Computed values

r2SCAN+rVV10 predicts that SnSb₄Se₇ (P-3m1, no. 164) has a Se 4p PDOS per atom integrated over occupied states of 4.4 and a barycentre of the filled part of the Se 4p band referenced to the valence band edge Ev of -3.21 eV.